DFT results

SnCd2Pb2Se5 [No. 166] / PBEsol / enthalpy of formation -0.49 eV/atom
PtPd3Co8Ni4 [No. 156] / EAM (force field) / G_VRH 57.53 GPa / VRH Young's modulus 155.9 GPa / elastic stiffness constant C11 262.7 GPa / elastic stiffness constant C12 157.3 GPa / elastic stiffness constant C13 119.6 GPa / elastic stiffness constant C33 291.4 GPa
Sn2Pt [No. 14], (010) surface, 9.9 Å thick film / HSE06 / vacuum work function 4.20 eV
RuSc2MgC [No. 123], neutral Sc vacancy (VSc), 30-site supercell, all Δμ = 0 relative to the elemental phases / PBEsol / defect formation enthalpy ΔH_f 2.98 eV
Li3KCs2Se3O12 [No. 44] / SCAN+rVV10 (remark: doubtful: it includes the strain energy of another functional's geometry) / energy of mixing ΔE_mix (reference states: CsLiSeO4 and KLiSeO4, both in space group F-43m) 0.110 meV atom⁻¹
NiCoCaGe2 [No. 119] / PET-OMat-S (machine-learned potential) / enthalpy of formation -0.49 eV/atom
AlBa2Te4 [No. 11] / MS2 (remark: doubtful: the k-points may have missed a band edge, or a crossing of bands) / density of electronic states g(E) within roughly 0.4 eV on either side of the Fermi level 0.033 states/eV per atom
CuNi, (001)-oriented film, thickness ≈ 12 Å, Mn substituted for the outermost Cu / PBEsol / total magnetic moment per atom 0.72 μ_B/atom
Cu4Pt [No. 87], (001) surface, 5.5 Å thick film / optB88-vdW / density of electronic states g(E) within roughly 0.2 eV on either side of the Fermi level 0.345 states/eV per atom
Y4Sc3 [I4/mmm], (101) surface, 3.4 Å film / vdW-DF (remark: doubtful: it includes the strain energy of another functional's geometry) / surface formation energy 1.21 J/m^2
CdPbSTe [No. 25], neutral antisite Cd on the Te sublattice (CdTe) (next to 2 Cd and 4 Pb), periodic cell with 32 atoms / HISS+SOC / theoretical maximum bandgap in the neighbourhood of the Fermi energy 0.473 eV / theoretical energy gap between occupied and unoccupied states 0.473 eV
Ag3NbSe2Te2 [Cmm2], neutral Nb interstitial, 32-atom cell / WC / total magnetic moment per cell 1 Bohr magnetons / largest atomic spin magnetic moment 0.607 Bohr magnetons